Calculated properties

wurtzite AlN with Mg on 25% of the cation sites and W on 8.33% of the cation sites, stress-free, one quasi-random Al32Mg12W4N48 cell, lowest unconstrained path found for polarization reversal in 48 formula units by HSE06 on r²SCAN+rVV10 geometries (remark: not checked against measurements) -> switching barrier 79.8 meV per formula unit